Formula, Space group, Method, L* (CIELAB colour), CIELAB a*, Colour coordinate b*, C* (CIELAB color)
Ir2 Ni1 Rh1, C2/m, r2SCAN, 90, 0.00, 3, 3
Au1 Fe2 Ni1, P4/mmm, r2SCAN, 82, 1, 2, 3